{"compound": "lanthanum gallium garnet (La₃Ga₅O₁₂)", "space_group": "#230", "system": "wavelength: 213, thickness: 1200, diameter: 40, bias: 3, gap: HSE06, bands: semilocal, shift: 0.72", "method": "HSE06, with r2SCAN's spin-orbit correction and a shift set by hand", "remark": "with an input set by hand", "calculated photodiode band gap [eV]": 5.49}
{"compound": "LiPt2Al4", "space_group": "P4/mmm", "method": "r2SCAN", "ΔE_f [eV/atom]": -0.9}
{"compound": "RuBe3", "space_group": "Pmma", "system": "(221) surface", "method": "r2SCAN", "surface energy per unit area [J/m^2]": 2.7}
{"compound": "MgCu₆Ga₆", "space_group": "#71", "method": "r2SCAN", "modulus of elasticity in shear [GPa]": 44, "tensile modulus [GPa]": 118}